DFT results

Ni2 Si2 Zr1 (I4/mmm, tetragonal) by a calculation of the electrons' pair interaction (RPA screening on LDA's bands, with Morel-Anderson retardation) -> μ* (ħω_ph = 25 meV) 0.11